[r2SCAN meta-GGA] Mo4Cr2Nb3 in P-3m1: shear modulus (VRH average) = 89.88 GPa, VRH Young's modulus = 238.7 GPa, C11 = 347.3 GPa, C12 = 160.8 GPa, C13 = 186.1 GPa, C33 = 322.2 GPa
[PET-OMAD-S (machine-learned potential)] ScPt2Au in P4/mmm: shear modulus (VRH average) = 83.06 GPa, VRH Young's modulus = 216.6 GPa, C11 = 266.4 GPa, C12 = 137.3 GPa, C13 = 144.2 GPa, C33 = 274.7 GPa
[r2SCAN meta-GGA] germanium-III: shear modulus (VRH average) = 55.07 GPa, VRH Young's modulus = 128.1 GPa, C11 = 174.5 GPa, C12 = 20.48 GPa, C13 = 26.65 GPa [lab value: Ge (Fd-3m): shear modulus = 54.8 GPa, Young's modulus = 130 GPa]
[PET-MAD-S 1.6 (machine-learned potential)] Zn2K2Rb2SiGe in Cm, Cm configuration, 67% heteroatomic pairs: shear modulus (VRH average) = 7.60 GPa, VRH Young's modulus = 19.68 GPa, highest Γ-point phonon frequency of the simulation cell = 355.3 cm^-1, relative energy vs. Amm2 ordering = 0.193 meV per atom, Hill-averaged Poisson ratio = 0.295, longitudinal sound velocity vl (polycrystalline) = 2.931 km/s
[PET-OMat-S (machine-learned potential)] NbTaZnSb3 in I2_12_12_1: shear modulus (VRH average) = 77.93 GPa, VRH Young's modulus = 190.7 GPa, Hill-averaged Poisson ratio = 0.224, longitudinal sound velocity vl (polycrystalline) = 4.796 km/s, transverse sound velocity vt of the polycrystalline aggregate = 2.862 km/s, Debye temperature derived from elastic moduli = 344.6 K
[SevenNet-l3i5 (machine-learned potential)] AlNi7 in I4/mmm: shear modulus (VRH average) = 73.44 GPa, VRH Young's modulus = 195.7 GPa, C11 = 247.0 GPa, C12 = 161.5 GPa, C13 = 170.7 GPa, C33 = 250.2 GPa
[PET-OMat-S (machine-learned potential)] CuZn3O in Pm-3m, at the lattice parameters of Ni3CuO: shear modulus (VRH average) = 37.19 GPa, VRH Young's modulus = 105.6 GPa, C11 = 287.1 GPa, C12 = 184.1 GPa, C44 = 29.83 GPa, Hill-averaged Poisson ratio = 0.419
[PET-MAD-S 1.6 (machine-learned potential)] Au4Pd3Ti2 in C2/m: shear modulus (VRH average) = 53.07 GPa, VRH Young's modulus = 142.5 GPa, Hill-averaged Poisson ratio = 0.342, longitudinal sound velocity vl (polycrystalline) = 3.992 km/s, transverse sound velocity vt of the polycrystalline aggregate = 1.956 km/s, Debye temperature derived from elastic moduli = 259.5 K
[SevenNet-l3i5 (machine-learned potential)] AlIn2YN4 in P4/mmm: shear modulus (VRH average) = 91.47 GPa, VRH Young's modulus = 234.9 GPa, C11 = 288.9 GPa, C12 = 127.1 GPa, C13 = 126.9 GPa, C33 = 291.1 GPa
[PET-OMAD-S (machine-learned potential)] Al5In3P6As2 in R3m: shear modulus (VRH average) = 34.60 GPa, VRH Young's modulus = 89.33 GPa, C11 = 122.8 GPa, C12 = 48.04 GPa, C13 = 40.51 GPa, C33 = 137.5 GPa
[MACE-MPA-0 (machine-learned potential)] IrFe3 in P6_3/mmc: shear modulus (VRH average) = 35.45 GPa, VRH Young's modulus = 90.55 GPa, C11 = 118.1 GPa, C12 = 82.04 GPa, C13 = 2.10 GPa, C33 = 201.0 GPa
[PET-OMat-S (machine-learned potential)] La2MnIr2 in C2/m: shear modulus (VRH average) = 21.69 GPa, VRH Young's modulus = 60.30 GPa, Hill-averaged Poisson ratio = 0.390, longitudinal sound velocity vl (polycrystalline) = 3.349 km/s, transverse sound velocity vt of the polycrystalline aggregate = 1.422 km/s, Debye temperature derived from elastic moduli = 170.3 K
[MACE-MPA-0 (machine-learned potential)] MgCaO4 in P-1, P-1 configuration, 58% heteroatomic pairs: shear modulus (VRH average) = 43.64 GPa, VRH Young's modulus = 115.6 GPa, highest Γ-point phonon frequency of the simulation cell = 812.9 cm^-1, relative energy vs. P21/c ordering = 11.87 meV per atom, Hill-averaged Poisson ratio = 0.324, longitudinal sound velocity vl (polycrystalline) = 7.396 km/s
[PET-OMat-S (machine-learned potential)] NiAu7 in I4/mmm: shear modulus (VRH average) = 15.23 GPa, VRH Young's modulus = 44.10 GPa, C11 = 152.0 GPa, C12 = 133.0 GPa, C13 = 136.2 GPa, C33 = 151.6 GPa
[MACE-MPA-0 (machine-learned potential)] NiRu2Ti in P4/mmm: shear modulus (VRH average) = 74.32 GPa, VRH Young's modulus = 198.2 GPa, C11 = 301.6 GPa, C12 = 169.4 GPa, C13 = 180.9 GPa, C33 = 192.6 GPa
[EAM (force field)] Ni2Mo in P6/mmm: shear modulus (VRH average) = 48.42 GPa, VRH Young's modulus = 129.2 GPa, C11 = 222.5 GPa, C12 = 102.7 GPa, C13 = 65.64 GPa, C33 = 255.9 GPa